DFT results

[ωB97M-V/SMD//B3LYP-D4 with no outer waters] uncharged aqueous species [Sn(SO4)(H2O)3], distorted seesaw, singlet, ligand bound by 1 sulfuryl O; ligand, in any protonation state: sulfate: Wiberg bond order from Sn to the ligand's sulfuryl O = 0.48, smallest Wiberg bond order among the Sn–OH2 bonds = 0.23, highest WBI among the Sn–H2O bonds = 0.36